Simulation summary

NaBC (#187), Ga$_{B}$ defect, 1/12 substitution by MS-PBEl (remark: doubtful: it includes the strain energy of another functional's geometry) => ΔE$_{sub}$ 2.70 eV
ScAlO$_{3}$ perovskite, Co$_{Sc}$ defect, 1/8 substitution by WC (remark: doubtful: it includes the strain energy of another functional's geometry) => ΔE$_{sub}$ 8.11 eV
ScRuPtSn (#119), Sb$_{Sn}$ defect, 1/8 substitution by TPSS (remark: doubtful: it includes the strain energy of another functional's geometry) => ΔE$_{sub}$ 0.37 eV
BaTiO$_{3}$ (#20), As$_{O}$ defect (site 5 of 5), 1/18 substitution by r2SCAN => ΔE$_{sub}$ 7.48 eV
NiAl$_{3}$ (#62), Ag$_{Ni}$ defect, 1/8 substitution by PBEsol (remark: doubtful) => ΔE$_{sub}$ 1.96 eV
M-type GdTaO4 (C2/c), Pb substituting for Ta, 1 in 4 by SevenNet-l3i5 (machine-learned potential) => ΔE$_{sub}$ 8.75 eV
Cu3Au-type Pd$_{3}$Sn, Pb$_{Sn}$ defect, 1/8 substitution by r2SCAN => ΔE$_{sub}$ 0.74 eV
BaGaP2O8 (P-3, trigonal), Sb atom occupying a P lattice site, site fraction 1/6 by PBEsol => ΔE$_{sub}$ 5.37 eV